According to r2SCAN+rVV10, a neutral Mg vacancy in Mg4TeSe3 in R3m (site 3a at 0 0 0, Mg-rich) has a unrelaxed formation energy of 4.35 eV and a change of net moment of 2 μB.
According to r²SCAN, a (2 0 $\bar{1}$)-oriented monoclinic Mg$_{2}$CuO$_{3}$ surface in C2/m (O termination above Mg, from the bulk band edges) has an ionization energy of 4.2 eV.
At the DD-RSH-CAM level, a H interstitial defect in rhombohedral ordered Mg$_{0.5}$Cd$_{0.5}$O in R$\bar{3}$m shows a transition level above valence band (+1/0) of 4.02 eV and a transition level below conduction band (+1/0) of 0.02 eV.
According to r2SCAN+rVV10 with HSE06 band edges, an O-on-Sb substitution in orthorhombic ordered Ga$_{0.2}$Al$_{0.8}$Sb in Imm2 (Wyckoff 4d, x = 0, y = 0.1, z = 0.75) (remark: further charges may be stable) has a zero phonon line (electron capture at charge +1) of 1.04 eV, a relaxation energy (electron capture at charge +1) of 0.32 eV, a mean phonon energy (electron capture at charge +1) of 16 meV, a lower bound on the Huang Rhys factor (electron capture at charge +1) of 20.6, a classical barrier to nonradiative capture (electron capture at charge +1) of 0.41 eV and an emission peak if radiative (electron capture at charge +1) of 0.72 eV.
According to r2SCAN+rVV10, the bismuth–calcium anti-site defect pair in tetragonal Bi$_{2}$Ca$_{4}$O in I4/mmm (charge: 0) has an energy to exchange two nearby atoms of 7.22 eV.
According to HSE06, a Nb-on-Ti substitution in tetragonal TiSrO$_{3}$ (remark: further charges may be stable; By its imaginary polar vibration the perfect crystal would distort at 0 K, and these numbers are for the undistorted form) has a transition level above valence band (+1/0) of 3.39 eV and a transition level below conduction band (+1/0) of 0.00 eV.
At the r2SCAN with HSE06 band edges level, a vacancy on the La sublattice in triclinic Zr$_{3}$La$_{4}$O$_{12}$ in P1 (Wyckoff site 1a, (x, y, z) = (0.1, 0.27, 0.57), atomic chemical potentials minimizing the defect formation energy) (remark: further charges may be stable) shows a formation energy with Fermi level at valence band top (charge -3) of 9.00 eV.
According to r²SCAN, the vacancy–Be complex ($\mathrm{V_{B}}$–$\mathrm{Be_{B}}$) in c-BN (remark: Be_B–v_B can rearrange into a lower defect) has a transition level above valence band (0/-1) of 0.54 eV and a transition level above valence band (-1/-2) of 2.16 eV.